Task: estimate the ωB97M-V/SMD//B3LYP-D4 result for the intermediate in the aqueous cleavage of the In-Sb bond of InCl2(H2O)-SbH2 (a cluster model of InSb) by water (3 further explicit waters, in pure water, hydrolysis; at this point: with the bond whole and no new group other than water on the metal).
Answer: WBI(In–Sb_leaving) 0.48, charge of the central In in Knizia's intrinsic atomic orbital scheme 1.18 e and IAO partial charge of the leaving antimony atom 0.53 e

Task: estimate the ωB97M-V/SMD//B3LYP-D4 result for the intermediate species in In–Sb bond rupture through attack of OH⁻ on InCl2(H2O)-SbH2 (a molecular model of InSb) in aqueous medium (3 further explicit waters, etchant at 1 mol/L, hydrolysis; at this point: with the bond broken and no new group other than water on the metal).
Answer: WBI(In–Sb_leaving) 0.05, charge of the central In in Knizia's intrinsic atomic orbital scheme 1.31 e and IAO partial charge of the leaving antimony atom -0.52 e

Task: estimate the ωB97M-V/SMD//B3LYP-D4 result for the In(OH)2(H2O)-SbH2 cluster model of InSb at the second transition state of indium–antimony bond scission by OH⁻ in aqueous medium (3 further explicit waters, etchant at 1 mol/L, hydrolysis; at this point: H transfer).
Answer: WBI(In–Sb_leaving) 0.04, charge of the central In in Knizia's intrinsic atomic orbital scheme 1.56 e and IAO partial charge of the leaving antimony atom -0.17 e

Task: estimate the ωB97M-V/SMD//B3LYP-D4 result for TS3 for In–Sb cleavage by H3PO4 in the InSb cluster model In(OH)2(H2O)-SbH2 in aqueous solution (3 further explicit waters, etchant at 1 mol/L, a path on which the metal first binds the new group; at this point: In-Sb breaks).
Answer: WBI(In–Sb_leaving) 0.15, charge of the central In in Knizia's intrinsic atomic orbital scheme 1.57 e and IAO partial charge of the leaving antimony atom 0.40 e